Q: What does r2SCAN give for HfZr₂N₂ (#71)?
A: The E_f is -1.57 eV/atom.

Q: What does r2SCAN give for Ba₃Sc₂O₅Se (#123)?
A: The E_f is -3.26 eV/atom.